First-principles data

Calculations on the scandium rhodium arsenide Sc6RhAs2 [P-62m] with SevenNet-0 (machine-learned potential) yield a lowest optical phonon at the zone centre (negative if imaginary) of 72.37 cm⁻¹.
Calculations on the gold copper silicide AuCuSi [F-43m] with SevenNet-0 (machine-learned potential) yield a lowest optical phonon at the zone centre (negative if imaginary) of 106.4 cm⁻¹.
With SevenNet-l3i5 (machine-learned potential), we obtain for the lead copper fluoride PbCuF4 [C2/m] a lowest optical phonon at the zone centre (negative if imaginary) of 72.00 cm⁻¹.
Calculations on C1 Hf3 N4 Zr2 [I4mm] with PET-OMat-S (machine-learned potential) yield a lowest optical phonon at the zone centre (negative if imaginary) of 89.82 cm⁻¹.
Calculations on the chromium platinum boride Cr2Pt6B [Fm-3m] with r²SCAN yield a lowest optical phonon at the zone centre (negative if imaginary) of 61.49 cm⁻¹.
Calculations on the strontium copper arsenide SrCuAs [P-6m2] with GGA-PBEsol yield a lowest optical phonon at the zone centre (negative if imaginary) of 117.0 cm⁻¹.
With MACE-MPA-0 (machine-learned potential), we obtain for the strontium magnesium phosphide SrMg5P4 [P-3m1] a lowest optical phonon at the zone centre (negative if imaginary) of 74.56 cm⁻¹.
With MACE-MPA-0 (machine-learned potential), we obtain for intermetallic Ba2SrAg [Pnma] a lowest optical phonon at the zone centre (negative if imaginary) of 20.27 cm⁻¹.
With PET-OMat-S (machine-learned potential), we obtain for intermetallic Co4Ni [I4/m] a lowest optical phonon at the zone centre (negative if imaginary) of 187.9 cm⁻¹.
With GGA-PBEsol, we obtain for Sc2TiZn3 [P4/mmm] a lowest optical phonon at the zone centre (negative if imaginary) of 111.4 cm⁻¹.
With PET-OMat-S (machine-learned potential), we obtain for intermetallic MgScIr2Ga2 [P-3m1] a lowest optical phonon at the zone centre (negative if imaginary) of 77.20 cm⁻¹.
With MACE-MPA-0+D3(BJ) (machine-learned potential), we obtain for CaTa2O6 [C2/m] a lowest optical phonon at the zone centre (negative if imaginary) of 106.6 cm⁻¹.
Calculations on intermetallic Fe4CoPt2Ni [P4mm] with MACE-MPA-0 (machine-learned potential) yield a lowest optical phonon at the zone centre (negative if imaginary) of 61.04 cm⁻¹.
Calculations on CaNbB4 [P6/mmm] with SevenNet-l3i5 (machine-learned potential) yield a lowest optical phonon at the zone centre (negative if imaginary) of 178.6 cm⁻¹.
Calculations on the strontium calcium telluride Sr4CaTe5 [I4/mmm] with GGA-PBEsol yield a lowest optical phonon at the zone centre (negative if imaginary) of 30.55 cm⁻¹.
With GGA-PBEsol, we obtain for Rh3PtAl4 [P4/mmm] a lowest optical phonon at the zone centre (negative if imaginary) of 61.86 cm⁻¹.
Calculations on intermetallic Hf4ZrCu [P4/mmm] with MACE-MPA-0 (machine-learned potential) yield a lowest optical phonon at the zone centre (negative if imaginary) of 50.76 cm⁻¹.
With PET-OMAD-S (machine-learned potential), we obtain for BaSrSeTe [R3m] a lowest optical phonon at the zone centre (negative if imaginary) of 82.09 cm⁻¹.
Calculations on intermetallic Fe3Co2Ni [P3m1] with GGA-PBEsol (remark: not the ground state) yield a lowest optical phonon at the zone centre (negative if imaginary) of 79.40 cm⁻¹.
Calculations on intermetallic Hf5NbRh4 [P4/mmm] with MACE-MPA-0 (machine-learned potential) yield a lowest optical phonon at the zone centre (negative if imaginary) of 36.17 cm⁻¹.
Calculations on Br1 F3 Pd1 Rb2 [Amm2] with SevenNet-0 (machine-learned potential) yield a lowest optical phonon at the zone centre (negative if imaginary) of 38.73 cm⁻¹.
Calculations on intermetallic Fe3Ir [Pmmn] with PET-OMat-S (machine-learned potential) yield a lowest optical phonon at the zone centre (negative if imaginary) of 82.94 cm⁻¹.
Calculations on the indium aluminum telluride InAlTe3 [Cc] with PET-OMAD-S (machine-learned potential) yield a lowest optical phonon at the zone centre (negative if imaginary) of 35.63 cm⁻¹.
With GGA-PBEsol, we obtain for the scandium zirconium silicide ScZrSi [P4/nmm] a lowest optical phonon at the zone centre (negative if imaginary) of 146.9 cm⁻¹.
With EAM (force field), we obtain for intermetallic PdAu4Al [Amm2] a lowest optical phonon at the zone centre (negative if imaginary) of 72.45 cm⁻¹.
With MACE-MPA-0 (machine-learned potential), we obtain for intermetallic Ca2NiCu [R3m] a lowest optical phonon at the zone centre (negative if imaginary) of 106.3 cm⁻¹.
With GGA-PBEsol, we obtain for intermetallic ZrCuGa [F-43m] a lowest optical phonon at the zone centre (negative if imaginary) of 196.2 cm⁻¹.
With GGA-PBEsol, we obtain for Mg2GaGe [P21/m] a lowest optical phonon at the zone centre (negative if imaginary) of 62.71 cm⁻¹.
Calculations on intermetallic LaNi2Ga [P6_3/mmc] with PET-OMat-S (machine-learned potential) yield a lowest optical phonon at the zone centre (negative if imaginary) of 48.22 cm⁻¹.
With GGA-PBEsol, we obtain for Pb4 Se4 Sn1 Te1 [R-3m] a lowest optical phonon at the zone centre (negative if imaginary) of 31.09 cm⁻¹.
With PET-OMat-S (machine-learned potential), we obtain for the hafnium titanium arsenide Hf3TiAs4 [P3m1] a lowest optical phonon at the zone centre (negative if imaginary) of 73.92 cm⁻¹.
With PET-MAD-S 1.6 (machine-learned potential), we obtain for Cs2Po5 [C2/m] a lowest optical phonon at the zone centre (negative if imaginary) of 40.76 cm⁻¹.